Computed values

r2SCAN+rVV10 gives the band of the bend of OH bonded to Si (mixed with the Si-O stretch of OH bonded to Si; the lower in wavenumber of 2 such; 3 modes per cell) at the reacting site before the step O-MoOCl3* + H → O-MoOCl2* + HCl (earlier: MoOCl4 binds at O-H and loses Cl as HCl) on α-cristobalite SiO2(101) with 4.9 single silanols per nm² (1.6 nm² cell) (remark: such values missed their lab check in r2SCAN+rVV10) a harmonic vibrational frequency (intensity-weighted average) of 880 cm^-1.